compound	symmetry	theory	remark	energy of formation [eV/atom]
ScHfSb	P4/nmm, no. 129	r2SCAN	-	-0.76
TaCoNi	Cmcm, no. 63	r2SCAN+rVV10	-	-0.19
BaPdNiAl5	Imm2	PBEsol	-	-0.55
Pt5PdZn4	P4/mmm	PBEsol	-	-0.46
Au2ScInS4	P2221	PBEsol	doubtful: it relaxed to a cell whose proportions differ from the given one's by over 8%	-0.63
ZnAl2GeO6	P-6m2	LDA	-	-2.26
BaMgAg2Al	C2, no. 5	PBEsol	-	-0.22
Cd6HgTe7	R3m, no. 160	HSE06	doubtful: it includes the strain energy of another functional's geometry	-0.54
ZrPdSi	P63mc, no. 186	HSE06	doubtful: it includes the strain energy of another functional's geometry	-1.03
Zr2AgAuHg4	Amm2	r2SCAN+SOC	doubtful: it includes the strain energy of another functional's geometry	-0.23
Ti2In3	P4/m, no. 83	HSE06	-	-0.17
Ba7Bi3N2	I4/mmm, no. 139	SevenNet-l3i5 (machine-learned potential)	-	-0.81